the strontium palladium iridium germanide SrPdIrGe₂ (I-4m2) was studied in WC, where its atomic volume equals 19.1 Å3/atom.
Within PET-OMat-S (machine-learned potential), the scandium indium aluminum nitride ScInAlN₃ (P3m1) is found to have an elastic stiffness coefficient c44 of 97.12 GPa, a Poisson's ratio (Hill) of 0.260, a longitudinal wave velocity of the polycrystalline aggregate of 7.674 km s⁻¹, an aggregate shear-wave velocity V_S of 4.372 km s⁻¹ and a Θ_D (elastic) of 650.7 K.